Sr2ZrO4 in Pbam by HSE06 hybrid DFT → computed band gap 5.15 eV
HfTiC2 in Pmmn by HSE06 hybrid DFT → computed band gap 0.00 eV
NaTmS2O8 (010) surface in P2_1/m, 6.9 Å thick film by HISS → computed band gap 5.74 eV
AgSO4 (100) surface in I-4, 8.8 Å thick film by HSEsol → computed band gap 0.00 eV
PbSnS2 in P2_1/c, 2D sheet, 2-layer slab by BEEF-vdW → computed band gap 1.33 eV; vs lab value: bulk PbSnS2 (Pnma): optical gap 1.05 eV
AgAl in P4/nmm, (100) surface, 4.3 Å film by r2SCAN+D3(BJ)+SOC → computed band gap 0.00 eV
In5Sn2 in C2/m, (001) surface, 14.7 Å film by r2SCAN meta-GGA → computed band gap 0.00 eV
Pd3Te4 in C2/m by r2SCAN+D3(BJ) → computed band gap 0.00 eV; vs lab value: Pd1.5Te2 (alloy): band gap 0 eV (a metal, no gap)
Ir2Ni in Immm, (100) surface, 12.1 Å film by HSE06 hybrid DFT → computed band gap 0.00 eV
RbCaCO3F in P-6m2, (11-20) surface, 10.2 Å film by HSE12 → computed band gap 5.91 eV
AcCuTeO6 (11-20) surface in P312, 5.2 Å thick film by DFT (PBEsol) → computed band gap 0.94 eV
Cd3S2Se (010) surface in Cc, 7.3 Å thick film by BLYP+D3 → computed band gap 1.68 eV
MnFe2Ni4Ga in Amm2 by HSE06 hybrid DFT → computed band gap 0.00 eV
La6PAs5 in C2/m by DFT (PBEsol) → computed band gap 0.00 eV
CaPdAlSi2 in I-4m2 by HSE06 hybrid DFT → computed band gap 0.00 eV
Zr4Ta2Si5 in C2/m by HSE03+SOC → computed band gap 0.00 eV